First-principles data

1. intralayer interstitial Ni in free-standing monolayer PtSe$_{2}$ (1T phase): r²SCAN+rVV10 (remark: such values missed their lab check) (0/-1) charge transition level above the VBM 1.27 eV, (0/-1) charge transition level below the CBM 0.30 eV, defect level ε(0/-1) with respect to the vacuum level -4.68 eV
2. zincblende AlP [F$\bar{4}$3m, no. 216], $\mathrm{Ni_{i}}$ center: G₀W₀@r²SCAN + r²SCAN relaxation energies (remark: a lower state may be missing; less sure for a partly filled d or f shell; not converged with the cell's size; not checked against measurements) (+1/0) charge transition level above the VBM 1.01 eV
3. Mg dissolved interstitially in a-Si:H with 10% H, mean over the most stable site of each cell: r2SCAN (remark: not checked against measurements; a learned potential made the glass) (+2/0) charge transition level above the VBM 0.22 eV
4. Si, $\mathrm{V_{Si}}$–$\mathrm{B_{Si}}$ pair, minimum-energy configuration at every charge state: DD-r²SCAN (+1/0) charge transition level above the VBM 0.21 eV, pressure coefficient of the energy separation from the VBM up to the (+1/0) level -31 meV/GPa, pressure derivative of the (+1/0) level depth below the conduction-band minimum 14 meV/GPa
5. monoclinic HfO$_{2}$, $\mathrm{O_{i}}$–$\mathrm{H_{i}}$ pair, minimum-energy configuration at every charge state: r2SCAN (remark: not checked against measurements) (+1/-1) charge transition level above the VBM 1.25 eV, pressure coefficient of the energy separation from the VBM up to the (+1/-1) level 10 meV/GPa, pressure derivative of the (+1/-1) level depth below the conduction-band minimum -5 meV/GPa
6. hexagonal La2O3 [P-3m1], Y on La's site, in its lowest form at each charge: DD-r²SCAN (remark: not checked against measurements) (0/-1) charge transition level above the VBM 5.67 eV, pressure coefficient of the energy separation from the VBM up to the (0/-1) level 20 meV/GPa, pressure derivative of the (0/-1) level depth below the conduction-band minimum -17 meV/GPa
7. P adsorbed on free-standing single-layer 2H-WS$_{2}$: r²SCAN+rVV10 (remark: the same atoms are lower as another defect; such values missed their lab check) (+1/0) charge transition level above the VBM 0.25 eV, (+1/0) charge transition level below the CBM 1.73 eV, defect level ε(+1/0) with respect to the vacuum level -5.71 eV, (0/-1) charge transition level above the VBM 1.76 eV, (0/-1) charge transition level below the CBM 0.21 eV, defect level ε(0/-1) with respect to the vacuum level -4.19 eV
8. alpha-quartz SiO$_{2}$ [P3$_{2}$21, no. 154], $\mathrm{Al_{Si}}$ center, spin magnetic moments of 1 and 0 μB in charge states 0 and -1, respectively: HISS (remark: this method missed its lab check) (0/-1) charge transition level above the VBM 1.91 eV, (0/-1) charge transition level below the CBM 7.06 eV
9. ZnO, $\mathrm{Y_{Zn}}$ center: DD-RSH-CAM + a hydrogenic model with r²SCAN's band mass (remark: the host's gap may be too wide; this method missed its lab check) (+1/0) charge transition level above the VBM 3.91 eV, (+1/0) charge transition level below the CBM 0.03 eV
10. ZrO2 [Pca21], Pd on Zr's site: HSE06 (remark: less sure for a partly filled d or f shell; the host's gap may be too narrow) (-3/-4) charge transition level above the VBM 4.20 eV, (-3/-4) charge transition level below the CBM 1.33 eV
11. zincblende Si$_{0.5}$Ge$_{0.5}$, $\mathrm{Cd_{Si}}$ center, ordered alloy, ground-state structure in each charge state: DD-r²SCAN (remark: the spin is unsure; not checked against measurements) (0/-1) charge transition level above the VBM 0.29 eV, pressure coefficient of the energy separation from the VBM up to the (0/-1) level -1 meV/GPa, pressure derivative of the (0/-1) level depth below the conduction-band minimum -15 meV/GPa
12. α-AlF$_{3}$ [R$\bar{3}$c, no. 167], $\mathrm{Zn_{Al}}$ center: HSE06 (remark: a lower state may be missing; the host's gap may be too narrow; not checked against measurements) (+1/0) charge transition level above the VBM 0.45 eV, (+1/0) charge transition level below the CBM 10.08 eV, (0/-1) charge transition level above the VBM 1.81 eV, (0/-1) charge transition level below the CBM 8.72 eV